Calculated properties

Q: What does DFT-r2SCAN give for the 197Au Mössbauer spectrum of Ta2AuZn in Cmm2?
A: The QS(Au) is -0.95 mm/s, the principal EFG component Vzz at the Au site is -7.85 ×10²¹ V/m² and the gold electric field gradient (EFG) asymmetry parameter is 0.95.

Q: What does HSE06 + spin-orbit coupling give for Ba3SnP3 in P21/c, no. 14?
A: The intrinsic thermopower at 600 K is 404 μV K⁻¹.

Task: estimate the r²SCAN+U result for NiV3O8 in P1, no. 1.
Answer: Ni RMS displacement per axis at 298 K 0.067 Å, V RMS displacement per axis at 298 K 0.066 Å and O RMS displacement per axis at 298 K 0.083 Å

Q: What does DFT-HSE06 give for cubic perovskite RbYbF3?
A: The calculated band-gap energy is 1.08 eV.

Task: estimate the DFT-r2SCAN result for Au-197 Mossbauer data on Pd2Au2Zn7 in C2/m, no. 12.
Answer: QS(Au) 1.62 mm/s, principal EFG component Vzz at the Au site 13.9 ×10²¹ V/m² and gold electric field gradient (EFG) asymmetry parameter 0.78

Q: What does r²SCAN+U give for CuIrTeO6 in C2/c?
A: The principal EFG component Vzz at the Ir site is 18.5 ×10²¹ V/m² and the iridium electric field gradient (EFG) asymmetry parameter is 0.19.

Q: What does DFT-HSE06 give for Se on the O site in Hf2Si2N2O5 glass (mean of the individual site values) (remark: this method missed its lab check in oxides; a learned potential made the glass)?
A: The vertical trap level above the valence band edge for q = +2 → +1 is 3.58 eV, the E_CBM − ε_vert(+2→+1) is 0.76 eV, the vertical trap level above the valence band edge for q = +1 → 0 is 2.24 eV and the E_CBM − ε_vert(+1→0) is 2.10 eV.

Task: estimate the DFT-r2SCAN result for Pd12Au6Al in R-3, no. 148.
Answer: principal EFG component Vzz at the Au site -1.58 ×10²¹ V/m², gold electric field gradient (EFG) asymmetry parameter 0.09, magnitude of CQ(Au) 20.8 MHz and frequency of the uppermost Au NQR line 10.4 MHz

Q: What does r²SCAN + spin-orbit coupling give for α-La2S3 (remark: The undoped crystal's own electrons and holes change the coefficient by 10 μV/K or more up to 10¹⁸ per cm³ at 900 K, and the second set's often at heavier doping and lower temperature too. Those values hang on the gap, and on giving electrons and holes the same relaxation time. r2SCAN usually makes a gap too narrow. HSE06 gives these bands a gap of 1.68 eV)?
A: The intrinsic carrier concentration ni at T = 600 K is 3.2e+14 cm^-3.

Q: What does r²SCAN with HSE06 band edges give for Ga on the Ge site in krieselite (Al2GeO4F2) (under the most favorable growth conditions for the defect) (remark: further charges may be stable)?
A: The E_form (EF at midgap) is 0.12 eV.

Q: What does DFT-r2SCAN give for TlTi2(PO4)3 in R-3c (at 300 K)?
A: The phononic part of the thermal conductivity for heat flow along the crystallographic a axis is 1.9 W/m-K and the κL,b is 1.9 W/m-K.

Task: estimate the r²SCAN + spin-orbit coupling result for La2Fe5B4 in Fmmm, no. 69.
Answer: mL(La) with spins along the a direction -0.001 μ_B and orbital magnetic moment of lanthanum with spins along c 0.005 μ_B

Q: What does DFT-r2SCAN give for Ba5Au2 in C2/c, no. 15?
A: The principal EFG component Vzz at the Au site is 16.8 ×10²¹ V/m², the gold electric field gradient (EFG) asymmetry parameter is 0.68, the magnitude of CQ(Au) is 223 MHz and the frequency of the uppermost Au NQR line is 120 MHz.

Q: What does r²SCAN + spin-orbit coupling give for YFe2AsN in Cmcm?
A: The MAE density is 0.62 MJ/m³ and the magnetic anisotropy energy (MAE) is 0.14 meV per magnetic atom.

Task: estimate the DFT-r2SCAN result for non-crystalline zirconium-copper-yttrium-boron (36 at.% Zr, 29 at.% Cu, 24 at.% Y and 11 at.% B) (remark: a learned potential made the glass; the density missed its lab check).
Answer: Young's modulus 51.367 GPa, mean coordination by solid-angle shells 11.693 and mean bond length by solid-angle shells 3.022 Å

Q: What does DFT-r2SCAN give for non-crystalline zirconium-copper (57 at.% Zr and 43 at.% Cu) (remark: a learned potential made the glass; the density missed its lab check)?
A: The mean coordination by solid-angle shells is 12.133 and the mean bond length by solid-angle shells is 2.954 Å.